| Formula | Symmetry | Case | experimental value | Method | Result |
|---|---|---|---|---|---|
| C₄H₁₂I₃O₂S₂Tl | C2/c | - | - | r2SCAN+rVV10 | hull distance 129 meV/atom; atomisation energy per atom 3.54 eV atom⁻¹; mass per unit volume 3.15 g/cc; ΔHf (incl. SOC) -0.311 eV atom⁻¹ |
| TlScCr₂O₈ | P3̄m1 | - | - | r2SCAN | average QTAIM charge of Tl 0.92 e; average QTAIM charge of Sc 2.19 e; average QTAIM charge of Cr 2.22 e; average QTAIM charge of O -0.94 e |
| BaSrZn5 | Pnma | - | - | r2SCAN | plasma frequency 2.73 eV; r.m.s. Fermi speed 4.05 ×10⁵ m/s; interconnect figure of merit ρλ 29.6 ×10⁻¹⁶ Ω m²; smallest principal plasma frequency 1.90 eV; largest intraband plasma frequency 3.08 eV; resistivity scaling figure of merit ρλ for the best axis 23.5 ×10⁻¹⁶ Ω m² |
| CaLa3 | R-3m | - | - | r2SCAN | shortest La–La distance 3.73 Å; shortest Ca–Ca distance 3.80 Å |
| RbBrCl₂ | R3̄m | - | - | r2SCAN+rVV10 | bulk elastic modulus 17 GPa |
| Ca₃YS₄ | Pmmm | - | - | r2SCAN | resistivity–mean free path product along the worst axis 34.3 ×10⁻¹⁶ Ω m² |
| KUS₃ | Pm3̄m | - | - | r2SCAN+rVV10 | separation of the two highest valence bands in the VBM spin channel 0.00 eV |
| Cs₂TcICl₅ | I4mm | - | - | r2SCAN+rVV10 | conduction-band effective mass parallel to the ab plane 7.1 m_e |
| Ag₇Au₃Zn | P3m1 | - | - | r2SCAN | Im ε_inter at ħω = 0.5 eV 151; Im ε_inter at ħω = 0.75 eV 58; Im ε_inter at ħω = 1 eV 33; Im ε_inter at ħω = 1.25 eV 21; Im ε_inter at ħω = 1.5 eV 12; Im ε_inter at ħω = 2 eV 5.1 |
| Ag₂Cu(SeO₃)₂ | C2/m | - | - | r2SCAN+U+rVV10 | Cu magnetic moment 0.66 μ_B |
| NiRhPt | Cm | - | - | r2SCAN | bulk elastic modulus 237 GPa |
| PdTe₄ | Pmna | - | - | r2SCAN+rVV10 | Im ε_inter at ħω = 3 eV 12; Im ε_inter at ħω = 5 eV 3.3 |
| Ba2AgGa | P21/m | - | - | r2SCAN | 400–700 nm absorption cross section per volume of a sphere in water in the small-particle limit 28 μm²/μm³; 700–1350 nm absorption cross section per volume of a sphere in water in the small-particle limit 6.9 μm²/μm³ |
| Ba₃Ni₄Ga₂ | C2/m | - | - | r2SCAN | mean atomic volume 23.4 Å^3/atom |
| BaLaCrTiO₆ | F4̄3m | - | - | r2SCAN+U | dE_g/dP -13.6 meV/GPa; computed dE_g/d ln V 2.56 eV; computed volume deformation potential of the minimum direct band gap 2.09 eV; d ln μ/d ln V of the magnetic moment μ 0.22; B 188 GPa |
| LiVHP₃O₁₀ | P2/c | - | - | r2SCAN+U | main component Vzz of the EFG tensor at Li -0.158 ×10²¹ V/m²; asymmetry parameter η of the Li EFG tensor 0.85; magnitude of CQ(Li) 0.153 MHz; maximum lithium nuclear quadrupole resonance (NQR) frequency 0.085 MHz; main component Vzz of the EFG tensor at V -7.24 ×10²¹ V/m²; asymmetry parameter η of the V EFG tensor 0.16 |
| Ca2RhIr3Sb4 | P-4m2 | - | - | r2SCAN | bulk elastic modulus 121 GPa |
| Cr₂MoO₆ | P4₂/mnm | - | - | r2SCAN+U | maximum integrated spin magnetization within an atomic sphere 2.36 μ_B; energy of the lowest competing magnetic order relative to the lowest altermagnetic order -21 meV per magnetic atom |
| SrMg₁₁Ni | C2/m | - | - | r2SCAN | Im ε_inter at ħω = 3 eV 5.7; Im ε_inter at ħω = 5 eV 1.4 |
| Ba₂MgIn | Fm3̄m | - | - | r2SCAN | Im ε_inter at ħω = 0.5 eV 27; Im ε_inter at ħω = 0.75 eV 46; Im ε_inter at ħω = 1 eV 18; Im ε_inter at ħω = 1.25 eV 15; Im ε_inter at ħω = 1.5 eV 16; Im ε_inter at ħω = 2 eV 18 |
| Rb₃AgGe₄ | Pmmn | - | - | r2SCAN | mean atomic volume 33.5 Å^3/atom |
| ScRuAs | P-62m | - | - | r2SCAN | magnitude of CQ(Ru) 16.4 MHz; maximum ruthenium nuclear quadrupole resonance (NQR) frequency 4.54 MHz |
| SrZnB₂O₅ | C2 | - | - | r2SCAN | minimum B–O interatomic distance 1.36 Å; minimum Zn–O interatomic distance 1.95 Å; minimum Sr–O interatomic distance 2.56 Å |
| C₁₂H₁₂Eu₂O₁₆ | P1̄ | - | - | r2SCAN+rVV10 | DOS effective mass md* of the conduction band 14 m_e; effective density of states in the conduction band at 300 K 1.4e+21 per cm³; splitting between the lowest CB and the next like-spin CB 0.00 eV; energy distance to the bottom of the conduction band of opposite spin 2.96 eV; mh* 17 m_e; in-plane effective mass of holes 13 m_e |
| Na₂PuGeS₄ | P2/m | - | - | r2SCAN | E_form -1.30 eV atom⁻¹ |
| La5NSe4 | I4/mmm | - | - | r2SCAN+rVV10 | daylight transmission at 10 nm thickness 81 %; hyperbolic bandwidth 0.00 eV; mean imaginary dielectric constant ε₂ due to interband transitions at wavelengths of 800 to 2500 nm 11 |
| RbU₃O₉ | Cmmm | - | - | r2SCAN+U shifted to the HSE06 gap | n(0) 2.06; high-frequency dielectric constant ε∞ 4.23; real refractive index (589 nm) 2.13; long-wavelength birefringence 0.048; birefringence (λ = 589 nm) 0.054; Abbe number 19 |
| vanadium pentoxide | Pbam | - | - | r2SCAN shifted to the HSE06 gap | computed optical absorption onset relative to Eg 0.49 eV; direct-transition absorption onset at α = 10 × 10⁴ cm⁻¹ 3.20 eV; direct absorption coefficient at 589 nm 0.00 per μm; ideal solar cell efficiency for a 0.5 μm thick absorber with direct absorption only 3.1 % |
| cubic KY₃F₁₀ | - | - | density 4.28 g/cm³ (cubic, 300 K) | r2SCAN | G 46.1 GPa; elastic modulus 119 GPa; Poisson's ratio 0.29; mass per unit volume 4.29 g/cc; B 94.2 GPa; universal elastic anisotropy index 0.01 |
| TiTa₂Sn | Cmcm | Sn-119 Mossbauer data | - | r2SCAN | δIS (Sn, rel. to CaSnO₃ or SnO₂) 1.69 mm/s; Sn Mössbauer ΔEQ -0.72 mm/s; main component Vzz of the EFG tensor at Sn 8.24 ×10²¹ V/m²; asymmetry parameter η of the Sn EFG tensor 0.59 |
| lanthanum fluorosulfide | P6₃/mmc | - | - | r2SCAN | effective hole mass parallel to the ab plane 1.1 m_e; hole eff. mass (c direction) 0.34 m_e |
| YMg₆Zr | P6̄m2 | - | - | r2SCAN | hyperbolic bandwidth 0.00 eV; mean imaginary dielectric constant ε₂ due to interband transitions at wavelengths of 800 to 2500 nm 36 |